When Sn$_{2}$Be$_{2}$P$_{3}$As in C2 (+1.2% (001) biaxial strain) is calculated with PBEsol, the lowest q = 0 optical phonon frequency ν$_{opt}$ (minus sign if imaginary) is 91.68 cm^-1.